First-principles data

[DFT (PBEsol)] americium dioxide (AmO₂) (Fm-3m), ε_biax = +1.5% in the (001) plane: highest spin magnetic moment among all atomic sites = 4.774 μB, strain energy = 6.906 meV atom⁻¹, average of the two in-plane principal stresses (tension taken as positive) = 5.680 GPa
[AM05] CsRb2MnO4 (I-42m), at 1 GPa: highest spin magnetic moment among all atomic sites = 1.535 μB